Q: What does PBEsol give for the (0001) surface plane of TaSi (P6_3/mmc, hexagonal) (9.8 Å slab) (remark: doubtful)?
A: The electronic DOS in a window of about ±0.2 eV centered on the Fermi energy is 0.429 states/eV per atom.

Q: What does PBEsol give for the (010) surface plane of VTa2C3 (C2/c, monoclinic) (4.6 Å slab)?
A: The electronic DOS in a window of about ±0.2 eV centered on the Fermi energy is 0.551 states/eV per atom.

Task: estimate the vdW-DF-cx result for the (110) surface plane of Ni2PdCo2 (I4mm, tetragonal) (3.5 Å slab).
Answer: electronic DOS in a window of about ±0.2 eV centered on the Fermi energy 1.245 states/eV per atom, DOS spin polarization near E_F -76.83 % and largest local magnetic moment (spin contribution) 1.880 μ_B

Task: estimate the r2SCAN result for Ti2ZrO (Cmmm, orthorhombic).
Answer: electronic DOS in a window of about ±0.2 eV centered on the Fermi energy 0.574 states/eV per atom and average electron speed at the Fermi level 3.130 10⁵ m/s